gaseous MoCl3(NCMe)2⁻, quintet, in loosely held pieces, anion of: bis(acetonitrile)trichloromolybdenum
functional: ωB97M-V//ωB97X-D3(BJ)
remark: the singlet is spin-contaminated, so the true gap may differ much; a ground state's spin is unsure
singlet–quintet electronic energy gap, E(singlet) − E(quintet): 0.35 eV